At the DFT-r2SCAN level, an O vacancy close to the SiO₂/Si₀.₂₅Ge₀.₇₅(001) interface, with unstrained Si₀.₂₅Ge₀.₇₅ (1.5 Å into the amorphous SiO2 from interface 1, at a site bonded to 2 Si) (remark: one site in one model; shallow levels aren't counted) shows a thermodynamically stable charge state for all Fermi levels in the Si₀.₂₅Ge₀.₇₅ gap of 0.00 e.